Computed values

Crystal & Space group & System & Functional & Result \\
\hline
AgKO₂ & P2₁/c, #14 & - & GGA-PBEsol & mean bond length at the Ag site for 4-fold coordination 2.021 Å \\
NiPdGeSi (100) surface & Pmn2₁, #31 & 5.2 Å thick & LDA & electron work function 4.63 eV \\